Al3Ni in Pnma, Ni on Al's site, the 8d Al site | PBEsol + dilute-defect thermodynamics (remark: not checked against measurements) | low-temperature effective formation energy at exact stoichiometry 1.05 eV
HfSi in #62, $\mathrm{Si_{Hf}}$ | r2SCAN + dilute-defect thermodynamics (remark: not checked against measurements) | low-temperature effective formation energy at exact stoichiometry 3.43 eV
OsAl in #221, $\mathrm{Os_{i}}$ | RPBE + dilute-defect thermodynamics (remark: not checked against measurements; a host atom left its site as it relaxed; may not be converged with the cell's size) | low-temperature effective formation energy at exact stoichiometry 6.13 eV
Al$_3$Zr in #139, $\mathrm{Zr_{Al}}$, the 4e Al site, D023 structure | RPBE + dilute-defect thermodynamics (remark: not checked against measurements) | low-temperature effective formation energy at exact stoichiometry 1.42 eV
Ru$_2$Al$_3$ in #139, $\mathrm{V_{Al}}$, the 4e Al site | RPBE + dilute-defect thermodynamics (remark: not checked against measurements) | low-temperature effective formation energy at exact stoichiometry 2.03 eV
Al$_2$Lu in #227, $\mathrm{V_{Al}}$ | r2SCAN + dilute-defect thermodynamics (remark: not checked against measurements) | low-temperature effective formation energy at exact stoichiometry 1.71 eV
Al$_2$Ca in #227, $\mathrm{V_{Ca}}$ | PBEsol + dilute-defect thermodynamics (remark: not checked against measurements) | low-temperature effective formation energy at exact stoichiometry 1.67 eV
Al$_3$Ti in #139, $\mathrm{V_{Al}}$, the 2b Al site, D022 structure | PBEsol + dilute-defect thermodynamics (remark: not checked against measurements) | low-temperature effective formation energy at exact stoichiometry 2.34 eV
PdAl in P213, Al vacancy | r2SCAN + dilute-defect thermodynamics (remark: not checked against measurements) | low-temperature effective formation energy at exact stoichiometry 1.81 eV
Pt$_2$Al$_3$ in #164, $\mathrm{Al_{i}}$ | r2SCAN + dilute-defect thermodynamics (remark: not checked against measurements) | low-temperature effective formation energy at exact stoichiometry 1.49 eV
Al$_3$Lu in #221, $\mathrm{V_{Lu}}$ | RPBE + dilute-defect thermodynamics (remark: not checked against measurements) | low-temperature effective formation energy at exact stoichiometry 1.10 eV
Ni$_2$Si in #62, $\mathrm{Ni_{i}}$ | RPBE + dilute-defect thermodynamics (remark: not checked against measurements; a host atom left its site as it relaxed; may depend on the cell's size) | low-temperature effective formation energy at exact stoichiometry 3.07 eV
Al5W in P6322, Al vacancy, the 2b Al site | r2SCAN + dilute-defect thermodynamics (remark: not checked against measurements) | low-temperature effective formation energy at exact stoichiometry 1.77 eV
NiSi in #62, $\mathrm{V_{Si}}$ | PBEsol + dilute-defect thermodynamics (remark: not checked against measurements) | low-temperature effective formation energy at exact stoichiometry 1.55 eV
Ni$_3$Si in #221, $\mathrm{Ni_{i}}$ | PBEsol + dilute-defect thermodynamics (remark: not checked against measurements; a host atom left its site as it relaxed; may not be converged with the cell's size) | low-temperature effective formation energy at exact stoichiometry 3.85 eV
LuSi in Cmcm, Si vacancy | r2SCAN + dilute-defect thermodynamics (remark: not checked against measurements) | low-temperature effective formation energy at exact stoichiometry 2.11 eV